Computed values

FeCo4PtNi6 (Immm)
functional: PET-OMat-S (machine-learned potential)
ΔH_f: -0.04 eV per atom